DFT results

DFT (PBEsol) run on CsGaTe2 (space group P42/m) finished: crystal density = 3.676 g/cm³, ⟨dNN⟩ = 2.935 Å, lattice constant a = 7.905 Å, c-axis length = 6.620 Å, shortest Ga nearest-neighbor distance = 2.630 Å
MEAM (force field) run on Pt2Mo-type VNi2 (space group Immm), -1.6% biaxial strain in the (001) plane (remark: doubtful: it relaxed to a cell whose proportions differ from the given one's by over 8%) finished: E_strain = 7.206 meV per atom, mean in-plane stress (negative in compression) = -5.959 GPa
r2SCANh run on BaSnN2 (space group P4/nmm) finished: calculated E_gap = 0.96 eV
PET-OMat-S (machine-learned potential) run on Rb2KTlI4 (space group P2/m) finished: bulk elastic modulus = 10 GPa
DFT (PBEsol) run on Cu5Ag (space group P-6m2) (remark: without LO-TO splitting) finished: highest Γ-point phonon frequency = 254 cm-1
PET-OMat-S (machine-learned potential) run on ordered Sn0.5Ge0.5Se2 (space group P-42c) finished: bulk elastic modulus = 20 GPa
r2SCAN+D3(BJ)-ATM run on Ti3Mo (space group Cmmm) finished: DOS near EF (about ±0.2 eV) = 1.361 states/eV per atom
DFT-LDA run on AlGaSbBi (space group I212121) finished: ΔEf = -0.05 eV/atom